DFT results

## K$_2$MnO$_7$V$_2$ (space group No. 113), (001) slab, terminated by 2 K over 2 O
r2SCAN+U results
tensile surface stress averaged over directions: -0.4 N/m

## NiAs-type AsTi, (10$\bar{1}$0) slab, terminated by As over 2 Ti
r²SCAN results
tensile surface stress averaged over directions: 0.9 N/m

## BCuS$_2$ (space group No. 4), (100) slab, terminated by S over Cu
r²SCAN results
tensile surface stress averaged over directions: 0.2 N/m

## CeAg2Ge2 (space group I4/mmm), (103) surface, ending in Ag over Ge
r²SCAN results
tensile surface stress averaged over directions: 0.8 N/m

## YPt2Si (space group Pnma), (101) surface, ending in Y over Y and Pt2Si
r²SCAN results
tensile surface stress averaged over directions: 0.7 N/m

## MnInF3 (space group P-1), (001) surface, ending in In over F
r2SCAN+U+rVV10 results
tensile surface stress averaged over directions: 1.0 N/m

## C$_2$CuN$_3$ (space group No. 63), (100) slab, terminated by C2CuN3 over C2CuN3
r2SCAN+rVV10 results
tensile surface stress averaged over directions: 0.0 N/m

## L12 Al$_3$Hf, (110) slab, terminated by a half layer of Al over HfAl
r²SCAN results
tensile surface stress averaged over directions: 1.5 N/m

## LiNb$_{10}$O$_{18}$ (space group No. 14), (001) slab, terminated by a half layer of O over O, Nb, a half layer of O, Nb, 2 O, Nb, O, O, O, Nb, O, Nb, Li, Nb, O, Nb, O, O, O, Nb, 2 O, Nb and 2 O
r²SCAN results
tensile surface stress averaged over directions: -1.3 N/m

## Ni$_4$SnU (space group No. 216), (110) slab, terminated by a half layer of Ni over UNi$_2$Sn
r²SCAN results
tensile surface stress averaged over directions: 2.8 N/m

## In$_6$Sc$_5$Zr (space group No. 71), (001) slab, terminated by Sc$_2$In$_2$ over ScZrIn$_2$
r²SCAN results
tensile surface stress averaged over directions: 2.1 N/m

## GaPPt$_5$ (space group No. 123), (101) slab, terminated by a half layer of Pt over Pt and Pt
r²SCAN results
tensile surface stress averaged over directions: 1.2 N/m

## CuAl2-type RhZr$_2$, (211) slab, terminated by Rh over Zr
r²SCAN results
tensile surface stress averaged over directions: 1.6 N/m

## La$_3$Si$_2$ (space group No. 127), (110) slab, terminated by a half layer of La over La
r²SCAN results
tensile surface stress averaged over directions: 1.1 N/m

## CuNbRh$_2$ (space group No. 123), (111) slab, terminated by CuNbRh2 over CuNbRh2
r²SCAN results
tensile surface stress averaged over directions: 2.8 N/m

## Pd$_4$Y$_3$ (space group No. 148), (11$\bar{2}$0) slab, terminated by a half layer of Pd over Y
r²SCAN results
tensile surface stress averaged over directions: 1.0 N/m

## CoCu$_2$S$_4$Si (space group No. 121), (001) slab, terminated by a half layer of Cu over 2 S
r²SCAN results
tensile surface stress averaged over directions: -0.4 N/m

## La3Ta2N5S2 (space group I4/mmm), (001) surface, ending in S over La
r²SCAN results
tensile surface stress averaged over directions: 1.3 N/m

## Ga$_4$Pt$_2$Sc$_3$ (space group No. 12), (010) slab, terminated by Ga4Pt2Sc3 over Ga4Pt2Sc3
r²SCAN results
tensile surface stress averaged over directions: 1.9 N/m

## BaNi2Si (space group Pmmn), (001) surface, ending in Ba over Ni2Si
r²SCAN results
tensile surface stress averaged over directions: 1.1 N/m

## Ca$_5$In$_4$Mg (space group No. 123), (110) slab, terminated by Ca5In4Mg over Ca5In4Mg
r²SCAN results
tensile surface stress averaged over directions: 0.8 N/m

## BNi$_2$ (space group No. 140), (101) slab, terminated by Ni over B
r²SCAN results
tensile surface stress averaged over directions: 3.7 N/m

## F$_6$PdSrZn (space group No. 149), (0001) slab, terminated by a half layer of ZnPd over 3 F
r²SCAN results
tensile surface stress averaged over directions: 0.3 N/m

## Mn5Ge3 (space group P63/mcm), (10-10) surface, ending in Ge over Mn
r²SCAN results
tensile surface stress averaged over directions: 0.8 N/m

## rock-salt BaO (space group No. 225), (210) slab, terminated by BaO over BaO
r²SCAN results
tensile surface stress averaged over directions: 0.4 N/m

## ScTiCu4In2 (space group P4/mmm), (101) surface, ending in half a plane of In over Cu
r²SCAN results
tensile surface stress averaged over directions: 1.8 N/m

## Ba$_9$In$_4$N (space group No. 87), (001) slab, terminated by Ba$_9$In$_4$N over Ba$_9$In$_4$N
r²SCAN results
tensile surface stress averaged over directions: 0.3 N/m

## LaRh3B2 (space group P6/mmm), (10-11) surface, ending in half a plane of Rh over B
r²SCAN results
tensile surface stress averaged over directions: -0.2 N/m

## Ba5Sn3 (space group I4/mcm), (112) surface, ending in half a plane of Ba over Ba
r²SCAN results
tensile surface stress averaged over directions: 0.6 N/m

## TbAl4 (space group Imma), (100) surface, ending in TbAl4 over TbAl4
r²SCAN results
tensile surface stress averaged over directions: 1.5 N/m

## IrSi$_2$Y$_2$ (space group No. 12), (001) slab, terminated by Y over Si
r²SCAN results
tensile surface stress averaged over directions: 1.3 N/m

## BMg$_2$ (space group No. 164), (0001) slab, terminated by Mg over Mg and 2 B
r²SCAN results
tensile surface stress averaged over directions: 1.4 N/m